We ran PBEsol ΔSCF on r2SCAN+rVV10 geometries on a surface Zn atom (bonded to 4 O; 1.2 Å below the adsorbate-free surface's top heavy atom; one of 3 alike) beside the adsorbed product of the step O-H* + WF6 → O-WF5* + HF on hydroxylated wurtzite ZnO(0001), with 5.6 bridging OH per nm² (coverage 0.92 per nm²) (remark: its lab check passed, but had no case like this; the slab has an unscreened polarization field; the slab's own field lowers the top's lines by roughly 0.2 eV against the substrate's; its calibration, in a metal, may not carry over; the product may have lower forms) and found that its E_B(Zn 2p3/2) (adsorbate-free surface E_vac = 0, calibrated to one experimental line) is 1024.56 eV. We ran HSE06 ΔSCF on r2SCAN+rVV10 geometries on a surface Zn atom (bonded to 3 O, and to Cl of the adsorbate; 3.4 Å below the adsorbate-free surface's top heavy atom) beside intact adsorbed BCl3 on amorphous InGaZnO4 with 6.9 OH per nm² (coverage 0.86 per nm²) (remark: its lab check passed, but had no case like this; one small patch, and a learned potential made the glass; the surface is metastable, as it has a lower form; its calibration, in a metal, may not carry over; a bond of the surface opens) and found that its E_B(Zn 2p3/2) (adsorbate-free surface E_vac = 0, calibrated to one experimental line) is 1026.47 eV.